crystal  case  method  remark  result
silanol-terminated alpha-cristobalite SiO2 (101) surface, 4.9 OH nm⁻², all single silanols  etch step (*O)3Si(OH) + HF(g) + H2O(g) → (*O)3SiF + H2O(g) + H2O(g) (HF replacing OH, with H2O as the proton's relay), 1.63 nm² supercell  ωB97M-V//r2SCAN+rVV10 with a CCSD(T) cluster correction  not checked against measurements  E_coads of both molecules before reaction (negative if bound) -1.20 eV; reaction energy ΔE = E(separated products) − E(separated reactants) -0.23 eV; ΔE_rxn (separated reactants → adsorbed products, before desorption) -1.38 eV; E_des of both gaseous products 1.15 eV
adsorbate-free wurtzite-type ZnO(10-10)  surface O atom (bonded to 3 Zn, and to Si of the adsorbate; 0.2 Å above the adsorbate-free surface's top heavy atom) beside the adsorbed product of the step SiH2(NEt2)2 → SiH2(NEt2)* + NEt2*, adsorption density 0.75 nm⁻²  HSE06 ΔSCF on r2SCAN+rVV10 geometries  its lab check passed, but had no case like this; the product may have lower forms  O 1s core-level binding energy (CLBE, from the surface's pre-adsorption vacuum level, aligned to one measured peak) 536.80 eV; O 1s BE shift from the substrate signal 1.42 eV